{"formula": "BiAlAsO6", "sg": "P-31c", "xc": "r²SCAN", "L*": 50, "CIE 1976 a* coordinate": -8, "CIELAB yellow-blue coordinate b*": -9, "CIE 1976 a,b chroma": 12}
{"formula": "LaCr2P2", "sg": "I4/mmm", "xc": "r²SCAN", "L*": 74, "CIE 1976 a* coordinate": -3, "CIELAB yellow-blue coordinate b*": 7, "CIE 1976 a,b chroma": 8}